LC-ωPBE-D3(BJ)/SMD//B3LYP-D4 predicts that the aqueous cleavage of the Si-O bond of Si(OH)2F-OSiH3 (a cluster model of SiO2) by water (helped by NH4⁺) (3 further explicit waters, etchant at 1 mol/L, associative path) (remark: this method missed its lab check) has a G_rel of the reactant complex (RC) at 25 °C, with the infinitely separated reactants set to zero of 17.2 kJ/mol, a Gibbs energy of activation Δ‡G for TS1 measured from the isolated reactants (formation of the Si-O bond, 25 °C) of 51.8 kJ/mol, a ΔG(INT1, adduct) at 25 °C relative to separated reactants of 41.7 kJ/mol, a relative Gibbs energy of the adduct INT2 (25 °C, separated reactants as zero) of 54.4 kJ/mol, a G(INT3, adduct) − G(separated reactants) at 25 °C of 52.3 kJ/mol and a G_rel of the 4th TS (Si–O bond-breaking step, 25 °C, separated reactants as reference) of 59.8 kJ/mol.

ωB97M-V/SMD//B3LYP-D4 predicts that the aqueous cleavage of the B-O bond of [B(OH)F2-OSiH3]⁻ (a cluster model of borosilicate glass) by HF (3 further explicit waters, etchant at 1 mol/L, dissociative path) (remark: this method missed its lab check) has a G_rel of the reactant complex (RC) at 25 °C, with the infinitely separated reactants set to zero of 14.8 kJ/mol, a Gibbs energy of the first transition state relative to the separated reactants (B-O breaks and H transfer, 25 °C) of 70.2 kJ/mol, a ΔG(separated reactants → intermediate) for bond cleavage without replacement at 25 °C of 64.8 kJ/mol and a Gibbs energy ΔG of the post-reactive complex relative to the reactants at infinite separation (25 °C) of 1.3 kJ/mol.

ωB97M-V/C-PCM//B3LYP-D4 predicts that the oxidation of the Ge–Ge bond in the germanium cluster model GeH2F–GeH3 by HO2⁻ in aqueous solution (3 further explicit waters, etchant at 1 mol/L, multistep oxidation) (remark: this method missed its lab check) has a G_rel of the reactant complex (RC) at 25 °C, with the infinitely separated reactants set to zero of 33.1 kJ/mol, a Gibbs activation energy ΔG‡ of TS1 measured from the separate reactants (2 H transfers with formation of the Ge-O bond, 25 °C) of 23.1 kJ/mol, a G(adduct intermediate) − G(separated reactants) at 25 °C of -21.5 kJ/mol and a Gibbs energy ΔG of the post-reactive complex relative to the reactants at infinite separation (25 °C) of -384.1 kJ/mol.

r2SCAN-D4/SMD//B3LYP-D4 gives the aqueous cleavage of the Si-Si bond of Si(OSiH3)2(SiH3)-SiH3 (a cluster model of silicon under its native oxide) by water (3 further explicit waters, in pure water, direct path with no adduct) (remark: this method missed its lab check) a G_rel of the reactant complex (RC) at 25 °C, with the infinitely separated reactants set to zero of 25.6 kJ/mol, a Gibbs free energy of TS1 (Si–O formation, Si–Si cleavage and H transfer) relative to the separated reactants at 25 °C of 86.4 kJ/mol, a free energy at 25 °C of the bond-cleaved intermediate with a new group on the centre, relative to the isolated reactants of 61.2 kJ/mol, a ΔG‡ of TS2 (3 H transfers) measured from the separated reactants at 25 °C of 55.3 kJ/mol and a Gibbs energy ΔG of the post-reactive complex relative to the reactants at infinite separation (25 °C) of -94.0 kJ/mol.

LC-ωPBE-D3(BJ)/SMD//B3LYP-D4 gives the aqueous cleavage of the Si-Cl bond of SiCl2(OH)-Cl by F⁻ (3 further explicit waters, etchant at 1 mol/L, associative path) (remark: this method missed its lab check) a G_rel of the reactant complex (RC) at 25 °C, with the infinitely separated reactants set to zero of 10.5 kJ/mol, a Gibbs energy of activation Δ‡G for TS1 measured from the isolated reactants (formation of the Si-F bond, 25 °C) of 42.5 kJ/mol, a G(adduct intermediate) − G(separated reactants) at 25 °C of -20.6 kJ/mol, a ΔG_TS2 relative to the free reactants (Si-Cl breaking, T = 25 °C) of -17.1 kJ/mol and a Gibbs energy ΔG of the post-reactive complex relative to the reactants at infinite separation (25 °C) of -47.2 kJ/mol.

ωB97M-V/SMD//B3LYP-D4 gives the aqueous oxidation of the Ge-Ge bond of GeH2(GeH3)-GeH3 (a cluster model of germanium) by H2O2 with HCl (3 further explicit waters, etchant at 1 mol/L, its parts already together, one-step oxidation) (remark: this method missed its lab check) a G_rel of the reactant complex (RC) at 25 °C, with the infinitely separated reactants set to zero of 28.0 kJ/mol and a Gibbs energy ΔG of the post-reactive complex relative to the reactants at infinite separation (25 °C) of -335.8 kJ/mol.

PBE0-D3(BJ)/SMD//B3LYP-D4 predicts that the aqueous cleavage of the Si-O bond of Si(CH2CH2CF3)(OH)2-OSiH3 (a cluster model of a low-k film or a silane's monolayer) by F⁻ (3 further explicit waters, etchant at 1 mol/L, associative path) (remark: this method missed its lab check) has a G_rel of the reactant complex (RC) at 25 °C, with the infinitely separated reactants set to zero of 15.9 kJ/mol, a Gibbs energy of activation Δ‡G for TS1 measured from the isolated reactants (formation of the Si-F bond, 25 °C) of 53.9 kJ/mol, a G(adduct intermediate) − G(separated reactants) at 25 °C of 47.3 kJ/mol, a ΔG_TS2 relative to the free reactants (Si-O breaking, T = 25 °C) of 68.7 kJ/mol and a Gibbs energy ΔG of the post-reactive complex relative to the reactants at infinite separation (25 °C) of 33.4 kJ/mol.

r2SCAN-D4/SMD//B3LYP-D4 gives the cleavage by aqueous HF of the P–O bond in the PSG cluster model PO(OH)2-OPO(OH)2 (3 further explicit waters, etchant at 1 mol/L, associative path) (remark: this method missed its lab check) a G_rel of the reactant complex (RC) at 25 °C, with the infinitely separated reactants set to zero of -33.6 kJ/mol, a ΔG‡(TS1) vs. separated reactants (P–F formation + H transfer, 25 °C) of 50.9 kJ/mol, a ΔG(INT1, adduct) at 25 °C relative to separated reactants of 23.8 kJ/mol, a relative Gibbs energy of the adduct INT2 (25 °C, separated reactants as zero) of 4.7 kJ/mol, a Gibbs energy of the third activated complex (breaking of the P-O bond and transfer of H) minus that of the separated reactants at 25 °C of 3.1 kJ/mol and a Gibbs energy ΔG of the post-reactive complex relative to the reactants at infinite separation (25 °C) of -60.5 kJ/mol.

LC-ωPBE-D3(BJ)/SMD//B3LYP-D4 predicts that the aqueous cleavage of the Si-O bond of Si(OSiH3)(OH)2-OSiH3 (a cluster model of SiO2) by H3PO4 (3 further explicit waters, etchant at 1 mol/L, associative path) (remark: this method missed its lab check) has a G_rel of the reactant complex (RC) at 25 °C, with the infinitely separated reactants set to zero of 21.9 kJ/mol, a ΔG(INT1, adduct) at 25 °C relative to separated reactants of 51.4 kJ/mol, a free energy of the hydrogen-transfer transition state TS2 with respect to the isolated reactants at 25 °C of 64.3 kJ/mol, a relative Gibbs energy of the adduct INT2 (25 °C, separated reactants as zero) of 64.0 kJ/mol and a Gibbs energy ΔG of the post-reactive complex relative to the reactants at infinite separation (25 °C) of 23.8 kJ/mol.

LC-ωPBE-D3(BJ)/SMD//B3LYP-D4 predicts that the aqueous cleavage of the Si-N bond of Si(OH)-NH at a corner of the cage Si4(NH)6, whose other corners bear H (a cluster model of silicon nitride) by acid hydrolysis with H3O⁺ (3 further explicit waters, etchant at 1 mol/L, associative path) (remark: this method missed its lab check) has a G_rel of the reactant complex (RC) at 25 °C, with the infinitely separated reactants set to zero of -18.7 kJ/mol, a Gibbs energy of activation Δ‡G for TS1 measured from the isolated reactants (formation of the Si-O bond, 25 °C) of -1.5 kJ/mol, a G(adduct intermediate) − G(separated reactants) at 25 °C of -15.9 kJ/mol and a Gibbs energy ΔG of the post-reactive complex relative to the reactants at infinite separation (25 °C) of -123.2 kJ/mol.

PBE0-D3(BJ)/SMD//B3LYP-D4 gives the aqueous cleavage of the Si-O bond of Si(OH)-O at a corner of the prism Si6O9, on the edge between its two triangles, whose other corners bear H (a cluster model of SiO2) by HF2⁻ (3 further explicit waters, etchant at 1 mol/L, associative path) (remark: this method missed its lab check) a G_rel of the reactant complex (RC) at 25 °C, with the infinitely separated reactants set to zero of 13.8 kJ/mol, a Gibbs energy of activation Δ‡G for TS1 measured from the isolated reactants (formation of the Si-F bond, 25 °C) of 45.0 kJ/mol, a ΔG(INT1, adduct) at 25 °C relative to separated reactants of 24.3 kJ/mol, a ΔG‡ of TS2 (Si–F bond making with H transfer, 25 °C) measured from the separated reactants of 65.0 kJ/mol, a relative Gibbs energy of the adduct INT2 (25 °C, separated reactants as zero) of 57.9 kJ/mol and a Gibbs energy ΔG of the post-reactive complex relative to the reactants at infinite separation (25 °C) of 8.3 kJ/mol.

r2SCAN-D4/SMD//B3LYP-D4 predicts that the aqueous cleavage of the Si-Si bond of SiH(GeH3)2-SiH3 (a cluster model of SiGe) by HF (3 further explicit waters, etchant at 1 mol/L, direct path with no adduct) (remark: this method missed its lab check) has a G_rel of the reactant complex (RC) at 25 °C, with the infinitely separated reactants set to zero of 29.6 kJ/mol, a Gibbs energy of activation Δ‡G at 25 °C referenced to the separated reactants (Si–F bond making, Si–Si bond breaking, 3 hydrogen transfers) of 122.1 kJ/mol and a Gibbs energy ΔG of the post-reactive complex relative to the reactants at infinite separation (25 °C) of -22.2 kJ/mol.

PBE0-D3(BJ)/SMD//B3LYP-D4 gives Zn-O bond cleavage in Zn(OH)(H2O)2-OZn(OH)(H2O)2 (a cluster model for In, Ga, Zn or Sn oxides such as IGZO or ITO) by aqueous HF (3 further explicit waters, etchant at 1 mol/L, a path on which the metal first binds the new group) (remark: this method missed its lab check; includes the metal's uptake of water; the metal may hold too few waters; forms with a further bridge, which can be much lower, were left out) a G_rel of the reactant complex (RC) at 25 °C, with the infinitely separated reactants set to zero of -35.4 kJ/mol, a Gibbs energy of activation Δ‡G for TS1 measured from the isolated reactants (formation of the Zn-F bond, 25 °C) of -22.1 kJ/mol, a relative free energy of the pre-cleavage intermediate carrying a new non-aqua ligand on the metal (25 °C, sum of isolated reactants set to zero) of -40.0 kJ/mol, a ΔG_TS2 relative to the free reactants (Zn-O breaking, T = 25 °C) of 3.9 kJ/mol and a Gibbs energy ΔG of the post-reactive complex relative to the reactants at infinite separation (25 °C) of -30.4 kJ/mol.

ωB97M-V/C-PCM//B3LYP-D4 predicts that the rupture of the Ge–N linkage of Ge(OH)3-NH2, a molecular model of the oxidised germanium nitride surface, by the F⁻ anion in aqueous medium (3 further explicit waters, etchant at 1 mol/L, associative path) (remark: this method missed its lab check) has a G_rel of the reactant complex (RC) at 25 °C, with the infinitely separated reactants set to zero of 13.3 kJ/mol, a Gibbs energy of activation Δ‡G for TS1 measured from the isolated reactants (formation of the Ge-F bond, 25 °C) of 23.9 kJ/mol, a ΔG(INT1, adduct) at 25 °C relative to separated reactants of 7.6 kJ/mol, a free energy of the hydrogen-transfer transition state TS2 with respect to the isolated reactants at 25 °C of 26.7 kJ/mol, a relative Gibbs energy of the adduct INT2 (25 °C, separated reactants as zero) of 20.1 kJ/mol and a ΔG(TS3, H transfer) vs. separated reactants at 25 °C of 28.9 kJ/mol.

r2SCAN-D4/SMD//B3LYP-D4 gives the silicon nitride wet-etch step in which water, aided by H3PO4, cleaves the Si-N bond of the model cluster Si(NH2)3-NHSiH3 in aqueous solution (3 further explicit waters, etchant at 1 mol/L, associative path) (remark: this method missed its lab check) a G_rel of the reactant complex (RC) at 25 °C, with the infinitely separated reactants set to zero of -15.9 kJ/mol, a Gibbs energy of activation Δ‡G for TS1 measured from the isolated reactants (formation of the Si-O bond, 25 °C) of 1.7 kJ/mol, a ΔG(INT1, adduct) at 25 °C relative to separated reactants of -21.4 kJ/mol, a relative Gibbs energy of the adduct INT2 (25 °C, separated reactants as zero) of -13.6 kJ/mol, a G(INT3, adduct) − G(separated reactants) at 25 °C of -75.0 kJ/mol and a free energy of the adduct INT4 relative to the isolated reactants at 25 °C of -52.6 kJ/mol.

PBE0-D3(BJ)/SMD//B3LYP-D4 gives the reaction of SiCl(OH)2-Cl with F⁻ in water that breaks the Si–Cl bond (3 further explicit waters, etchant at 1 mol/L, associative path) (remark: this method missed its lab check) a G_rel of the reactant complex (RC) at 25 °C, with the infinitely separated reactants set to zero of -3.6 kJ/mol, a Gibbs energy of activation Δ‡G for TS1 measured from the isolated reactants (formation of the Si-F bond, 25 °C) of 33.7 kJ/mol, a G(adduct intermediate) − G(separated reactants) at 25 °C of -23.7 kJ/mol, a ΔG_TS2 relative to the free reactants (Si-Cl breaking, T = 25 °C) of -18.9 kJ/mol and a Gibbs energy ΔG of the post-reactive complex relative to the reactants at infinite separation (25 °C) of -75.9 kJ/mol.